Calculated properties

| formula | symmetry | system | method | remark | result |
|---|---|---|---|---|---|
| baddeleyite-type hafnium oxide | - | F on the O site adjacent to Si on the Hf site, charge 0, spin 1/2, on the O site with 3 Hf at a mean 2.08 Å, about C1 symmetry, nucleus: O with 3 Hf at 2.08 to 2.18 Å, 2.44 Å from the atom with the most spin | DD-PBE0 on HSE06 geometries | - | ¹⁷O isotropic hyperfine coupling constant -63.4 MHz; ¹⁷O dipolar hyperfine coupling T (A∥ = a<sub>iso</sub> + 2T) -6.80 MHz; ¹⁷O quadrupole coupling constant 0.55 MHz; Voronoi atomic spin population ρ 0.061 electrons |
| m-zirconia | - | F on the O site adjacent to Ti on the Zr site, charge -1, spin 1, on the O site with 3 Zr at a mean 2.09 Å, about C1 symmetry, nucleus: O with 3 Zr at 2.11 to 2.22 Å and 1 Ti at 2.18 Å, 2.18 Å from the atom with the most spin | HSE06 | - | ¹⁷O isotropic hyperfine coupling constant 1.68 MHz; ¹⁷O dipolar hyperfine coupling T (A∥ = a<sub>iso</sub> + 2T) -1.51 MHz; ¹⁷O quadrupole coupling constant 0.40 MHz; EFG asymmetry parameter η 0.36; Voronoi atomic spin population ρ 0.046 electrons; integrated p spin density inside the atomic PAW sphere 0.005 electrons |
| theta-Al2O3 | C2/m | Mg on Al's site next to interstitial H, charge +1, spin 1/2, on the Al site with 6 O at a mean 1.93 Å, about C1 symmetry, nucleus: O with 3 Al at 1.76 to 1.90 Å, 2.94 Å from the atom with the most spin | r²SCAN on HSE06 geometries | HSE06, which gave the structure, may spread the hole too far; in a test radical the isotropic part was over 25% off the all-electron value | ¹⁷O isotropic hyperfine coupling constant -10.3 MHz; ¹⁷O dipolar hyperfine coupling T (A∥ = a<sub>iso</sub> + 2T) -10.5 MHz |